Simulation summary

## CuMo (space group P4/mmm, no. 123), point defect W_Mo, on 1 of 16 sublattice sites
mBEEF results
remark: doubtful: it includes the strain energy of another functional's geometry
substitutional energy: 0.24 eV

## B2 CoTi, point defect Au_Ti, on 1 of 16 sublattice sites
r²SCAN results
substitutional energy: 0.73 eV

## Zn5Cd2S7 (space group R3m, no. 160), point defect I_S (site 5 of 7), on 1 of 21 sublattice sites
MACE-MPA-0 (machine-learned potential) results
substitutional energy: 0.92 eV

## PdCo8S8 (space group I4/mmm, no. 139), point defect Zn_Co, on 1 of 16 sublattice sites
BEEF-vdW results
remark: doubtful: it includes the strain energy of another functional's geometry
substitutional energy: 0.96 eV

## Sc4As3Te (space group Cmmm, no. 65), point defect S_Te, on 1 of 4 sublattice sites
PBEsol results
substitutional energy: -1.52 eV

## ZnMn3O7 (space group R-3), Li substituting for Zn, 1 in 4
r2SCAN+rVV10 results
remark: not the ground state; doubtful: it includes the strain energy of another functional's geometry
substitutional energy: 0.63 eV

## TiMo3Se7Te (space group P1), Cl substituting for Se (site 3 of 7), 1 in 14
r2SCAN+D3(BJ) results
substitutional energy: 0.01 eV

## gamma-MoC (space group P-6m2), Ga substituting for Mo, 1 in 18
PET-MAD-S 1.6 (machine-learned potential) results
substitutional energy: 3.30 eV

## ordered Sn0.6Ge0.4 (space group F222, no. 22), point defect Si_Sn (site 2 of 3), on 1 of 18 sublattice sites
r2SCAN+SOC results
remark: doubtful: it includes the strain energy of another functional's geometry
substitutional energy: 0.23 eV

## tetragonal Rh2CuO4, point defect Cl_O, on 1 of 16 sublattice sites
LDA results
remark: doubtful: it includes the strain energy of another functional's geometry
substitutional energy: 1.54 eV

## CrMo5C6 (space group Imm2, no. 44), point defect P_C (next to 1 Cr and 5 Mo), on 1 of 12 sublattice sites
r2SCAN-L results
remark: doubtful: it includes the strain energy of another functional's geometry
substitutional energy: 0.68 eV

## CaC2-III (space group C2/m, no. 12), point defect N_C (5-fold site), on 1 of 16 sublattice sites
PBEsol results
substitutional energy: -1.71 eV